Calculated properties

* Er5NiPb3 (P63/mcm), (10-10) surface, ending in Pb over Er: DFT-r2SCAN out-of-plane displacement of outer lead atoms (positive away from the slab centre) -0.08 Å
* cubic yttrium sesquioxide (No. 206), silicon–silicon defect pair (Si_Y–Si_Y): PBE0 (remark: the host may rearrange around Si_Y–Si_Y(0)) binding energy for (Si_Y-Si_Y)^0 from Si_Y^-1 + Si_Y^+1 (positive means attraction) 1.09 eV
* alpha-tungstia (No. 129), (111) face, outermost layer half a layer of O, subsurface W, from the bulk band edges: DFT-r2SCAN ionisation energy 8.28 eV
* Ca2FeRhO6 (No. 2): DFT-r2SCAN site-resolved magnetic moment (Rh) 0.75 μB
* La16Al13 (No. 189), (10-11) face, outermost layer LaAl, subsurface La and, on the other side, outermost layer La, subsurface Al: DFT-r2SCAN avg. surface energy γs 1.02 J/m^2, directionally averaged mean tensile surface stress f 0.7 N/m
* β-lithium orthophosphate, sulfur on the oxygen site (S_O), site 4b at 0.21 0.69 0.4, in the growth that favours it most: r²SCAN with HSE06 band edges energy of defect formation with the Fermi level at the gap centre 0.99 eV
* ordered Ga0.25Al0.75N (No. 215), nitrogen-on-gallium antisite (N_Ga), in the growth that favours it most: r²SCAN with HSE06 band edges energy of defect formation with the Fermi level at the gap centre 9.19 eV
* LuNixRh1−xO3 (x = 0.5) (No. 62), random solid solution: r²SCAN+U average magnitude of the local Rh spin moment (atomic spheres) 0.29 μB, average magnitude of the local Ni spin moment (atomic spheres) 1.48 μB